First-principles data

Task: estimate the transition-state theory on optB88-vdW//r2SCAN+rVV10 result for the reaction Hf(OiPr)4 → Hf(OiPr)3* + OiPr* (Hf(OiPr)4 = tetraisopropoxohafnium) on amorphous HfO2 surface with an OH density of 6.7 nm⁻² (2.39 nm² cell, gas at 10 Pa) (remark: r2SCAN+rVV10 missed its lab check on sticking probabilities; one patch of a glass that a learned potential made; other bonds change too; the saddle may be that of another motion; with estimated vibrations).
Answer: log10 of the rate constant of the reaction from the adsorbed state in s⁻¹ (250 °C) -2.0